{"formula": "orthorhombic Fe₂CoNi", "sg": "#38", "xc": "MACE-MPA-0 (machine-learned potential)", "remark": "doubtful: it relaxed to a cell whose proportions differ from the given one's by over 8%; without LO-TO splitting", "highest optical phonon frequency at Γ [cm⁻¹]": 228}